Computed values

crystal  space group  case  method  remark  result  observed
InMo$_{3}$Se$_{3}$  P6$_{3}$/m, hexagonal  -  r2SCAN+rVV10  -  bulk modulus 45 GPa  -
NdTa$_{2}$O$_{6}$F  Imma, orthorhombic  -  r2SCAN+rVV10  4f moments left out  magnetic moment 0.0 μB per atom  -
Cu$_{2}$MgGeSe$_{4}$  I$\bar{4}$2m, tetragonal  -  hybrid DFT (HSE06)  -  computed least direct gap 1.22 eV  -
Hf5Al2C3  R-3m  temperature: 1600  PET-MAD, by classical dynamics at 300 K  -  linear thermal expansion at 300 K in dynamics under a universal potential 8.8 10⁻⁶/K  -
Sr$_{2}$Pt$_{3}$Ga$_{5}$  Ibam, orthorhombic  neutral V$_{Ga}$ defect, Ga-rich  DFT (r2SCAN)  -  formation energy 1.7 eV  -
MgSnO3  R3c  -  G0W0 with the Bethe-Salpeter equation (from r2SCAN)  estimated for the indirect exciton, with the direct one at 4.68 eV  computed optical gap by G0W0 and the Bethe-Salpeter equation 4.56 eV  MgSnO3 (phase not stated): optical gap = 3.38 eV (film, direct allowed, spray-deposited from 1:1 Mg:Sn solution, annealed at 500 C, Tauc plot)
Cu$_{3}$FeS$_{4}$  P3m1, trigonal  -  DFT (r2SCAN)  -  volume 17 Å³ per atom  -
Rb$_{5}$As$_{2}$Br$_{2}$  Cmce, orthorhombic  -  r2SCAN+rVV10  -  density 3.65 g/cm³; energy above competing phases 10 meV/atom; cohesive energy 2.64 eV/atom  -
Zr2Ni3Si  P63/mmc  (10-10) surface, no spin  DFT (r2SCAN)  -  surface energy 2.1 J/m²  -
defect chalcopyrite mercury gallium telluride  -  -  DFT (r2SCAN)  -  magnetic moment 0.0 μB per atom  -
Co24Ni5  I-43m  -  DFT (r2SCAN)  -  largest atomic moment 1.97 μB; magnetisation 1.74 T; size of the spin polarisation at Fermi level 76 %; lead of parallel spins over the best other order 182 meV per magnetic atom  -
ZrFe$_{4}$Si$_{2}$  Pnnm, orthorhombic  -  DFT (r2SCAN)  -  largest atomic moment 2.58 μB; magnetisation 1.15 T; size of the spin polarisation at Fermi level 4 %; lead of parallel spins over the best other order 4 meV per magnetic atom  -
ZnAlAsSe  Pmn2$_{1}$, orthorhombic  (010) surface plane  DFT (r2SCAN)  -  ionization energy 5.5 eV  -
Ni$_{2}$MnGa  I4/mmm, tetragonal  -  DFT (r2SCAN)  -  shear modulus 70 GPa; Young's modulus 183 GPa  -
In2GeTe  P-4m2  -  hybrid DFT (HSE06)  -  computed least direct gap 0.50 eV; computed band gap with spin-orbit coupling 0.36 eV  -
Pr2GaTe  Cmcm  -  DFT (r2SCAN)  -  formation energy -1.2 eV per atom  -
ScTi$_{2}$N  Cmmm, orthorhombic  (100) surface plane  DFT (r2SCAN)  -  adsorption energy of whole H2 in r2SCAN -0.11 eV  -
PtSi$_{64}$  R$\bar{3}$m, rhombohedral  -  DFT (r2SCAN)  -  elongation of the equilibrium shape 1.054; flatness of the equilibrium shape 1; mean surface energy of the equilibrium shape 1.47 J/m²; formation energy of a 5 nm particle 0.247 eV per atom; sphericity of the equilibrium shape 0.96  -
ordered In$_{0.5}$Ga$_{0.5}$As$_{0.5}$P$_{0.5}$  R3m, rhombohedral  -  DFT (r2SCAN)  -  bulk modulus 73 GPa  -
Mo$_{15}$Os  Pm$\bar{3}$m, cubic  -  DFT (r2SCAN)  -  magnetic moment 0.0 μB per atom  -
ordered Mg$_{0.25}$Cd$_{0.75}$S  P$\bar{4}$3m, cubic  -  a fit to the RPA's screening (on r2SCAN's bands)  -  inverse range of the screening 1.22 Å⁻¹  -
NdCr2B6  Immm  -  DFT (r2SCAN)  -  volume 10 Å³ per atom  -
Zr$_{2}$CO  R$\bar{3}$m, rhombohedral  -  DFT (r2SCAN)  -  bulk modulus 209 GPa  -
Ba(SCN)Cl  P2$_{1}$/m, monoclinic  -  DFT (r2SCAN)  -  formation energy -1.3 eV per atom  -